Computed values

At the r²SCAN+rVV10 level, zb-GaN:Zn,Nb with Zn on 8.33% and Nb on 4.17% of cation sites (stress-free, one quasi-random Ga42Zn4Nb2N48 cell) (remark: not checked against measurements) shows an a-axis lattice parameter of 4.514 angstrom.

According to r²SCAN+rVV10, zb-GaN:Ca,Ta with Ca on 8.33% and Ta on 4.17% of cation sites (stress-free, one quasi-random Ga42Ca4Ta2N48 cell) (remark: not checked against measurements) has an a-axis lattice parameter of 4.566 angstrom.

According to r2SCAN meta-GGA, layered hexagonal (held flat) AlN with La on 8.33% of the cation sites (stress-free, one quasi-random Al44La4N48 cell) (remark: not checked against measurements) has an a-axis lattice parameter of 3.369 angstrom and a cell parameter c of 4.341 angstrom.

According to DFT-LDA, (Ca, H) co-doped rutile TiO2 (1 Ti-site Ca and 2 interstitial H in 16 f.u.) (lowest arrangement found, stress-free, space group P1, the ideal rutile cell's axes a ≤ b) (remark: not checked against measurements; the rutile cell can't hold a distortion that may lower it) has a cell length a of 4.506 angstrom, a lattice parameter b of 4.667 angstrom, a unit-cell edge length c of 2.961 angstrom, a V per formula unit of 31.12 Å3 and a largest absolute difference between a cell angle and 90° of 1.3 degrees.

At the DFT-LDA level, indium-doped GaN, rocksalt phase, doping level 8.33% of cation sites (stress-free, one quasi-random Ga44In4N48 cell) (remark: not checked against measurements) shows an a-axis lattice parameter of 4.224 angstrom.

At the HSE06 hybrid DFT level, polar orthorhombic (Pca21) HfO2 with Y on 6.25% of the cation sites, compensating vacancies on 1.56% of the O sites and uncompensated vacancies on 3.12% of the O sites (stress-free, one quasi-random Hf30Y2O61 cell) (remark: not checked against measurements; an electronic state is unsure) shows an a-axis lattice parameter of 5.251 angstrom, a lattice constant b of 5.052 angstrom and a cell parameter c of 5.076 angstrom.

According to r2SCAN meta-GGA, zb-AlN:Mg,Mo with Mg on 25% and Mo on 8.33% of cation sites (stress-free, one quasi-random Al32Mg12Mo4N48 cell) (remark: not checked against measurements) has an a-axis lattice parameter of 4.484 angstrom.

According to DFT (PBEsol), B1-phase GaN with Zn occupying 25% and Si occupying 25% of cation sites (stress-free, one quasi-random Ga24Zn12Si12N48 cell) (remark: not checked against measurements) has an a-axis lattice parameter of 4.186 angstrom.

At the HSE06 hybrid DFT level, ZnO (wurtzite), Mg content 50% of all cation sites, Mg in alternate (0001) layers only (stress-free, Zn24Mg24O48 cell) (remark: not checked against measurements) shows an a-axis lattice parameter of 3.265 angstrom and a cell parameter c of 5.141 angstrom.

According to DFT-LDA, Ruddlesden-Popper-type Sr2TiO4 ((001) film at +3% biaxial strain, space group Aea2, the ideal Ruddlesden-Popper cell's axes a ≤ b) (remark: not checked against measurements; functionals give different space groups) has a cell length a of 3.949 angstrom, a lattice parameter b of 3.949 angstrom, a unit-cell edge length c of 12.121 angstrom, a V per formula unit of 94.53 Å3 and an average bond angle at the anions bridging octahedra of 175.7 degrees.

At the r²SCAN+rVV10 level, perovskite CaTiO3 with 2 Sc for Ti and 1 O vacancy in 8 formula units (lowest arrangement found, stress-free, space group P1, pseudocubic axes a ≤ b ≤ c) (remark: not checked against measurements) shows a cell length a of 3.832 angstrom, a lattice parameter b of 3.834 angstrom, a unit-cell edge length c of 3.905 angstrom, a V per formula unit of 57.37 Å3, an average bond angle at the anions bridging octahedra of 151.4 degrees and a largest absolute difference between a cell angle and 90° of 0.4 degrees.

According to r²SCAN+rVV10, B-substituted AlN in the layered hexagonal phase, kept flat, with B at 12.5% cation-site occupancy (stress-free, one quasi-random Al42B6N48 cell) (remark: not checked against measurements) has an a-axis lattice parameter of 3.155 angstrom and a cell parameter c of 4.407 angstrom.

According to r2SCAN meta-GGA, B1-phase GaN with Zn occupying 25% and Nb occupying 12.5% of cation sites (stress-free, one quasi-random Ga30Zn12Nb6N48 cell) (remark: not checked against measurements) has an a-axis lattice parameter of 4.294 angstrom.

At the DFT (PBEsol) level, perovskite-type SrTiO3 co-doped on the Ti sublattice with 1 Zn and 2 Ta per 8 formula units (lowest arrangement found, stress-free, space group P1, pseudocubic axes a ≤ b ≤ c) (remark: not checked against measurements) shows a cell length a of 3.905 angstrom, a lattice parameter b of 3.913 angstrom, a unit-cell edge length c of 3.971 angstrom, a V per formula unit of 60.68 Å3, an average bond angle at the anions bridging octahedra of 168.3 degrees and a largest absolute difference between a cell angle and 90° of 0.1 degrees.

According to r2SCAN meta-GGA, wurtzite AlN with 16.7% Ca and 16.7% Hf on the cation sublattice ((0001) film at 0% biaxial strain, one quasi-random Al32Ca8Hf8N48 cell) (remark: not checked against measurements) has an a-axis lattice parameter of 3.302 angstrom and a cell parameter c of 5.154 angstrom.

According to DFT-LDA, perovskite-phase CaHfO3 ((110) film at 0% biaxial strain, space group P-1, pseudocubic axes a ≤ b) (remark: not checked against measurements) has a cell length a of 3.930 angstrom, a lattice parameter b of 3.944 angstrom, a unit-cell edge length c of 3.938 angstrom, a V per formula unit of 61.02 Å3, an average bond angle at the anions bridging octahedra of 145.0 degrees and a largest absolute difference between a cell angle and 90° of 1.0 degrees.